Computed values

* InAu2Mg (space group #225): DFT-PBE average volume per atom 19.3 Å3/atom
* Sn2AlCa2Li (space group #26): DFT-PBE ΔH_f -0.54 eV/atom
* Ru2Na5P2 (space group #139): DFT-r2SCAN total magnetic moment per atom 0.00 μB per atom
* PtPdCr (space group #99): DFT-PBE average volume per atom 14.6 Å3/atom